When Ti₂CSb₂ (space group #139) is calculated with r²SCAN+rVV10, the formation energy is -0.14 eV/atom.
When K3Na3Sb2 (space group P21/m) is calculated with r²SCAN+rVV10, the formation energy is -0.56 eV/atom.